{"formula": "S substituting for W at the coincidence interface of tetragonal WSi2(110) with Si-terminated 3C-SiC(111)", "case": "one solute atom per 0.71 nm², matched at 4:9 surface cells, rotated by 0.2°, SiC strained by -1.7% and -2.5%", "xc": "r2SCAN", "remark": "not checked against measurements; an idealized interface, with no sites tried inside the SiC", "free surface segregation energy, bulk WSi2 substitutional site → WSi2 fracture surface (negative when surface-bound) [eV]": -5.74}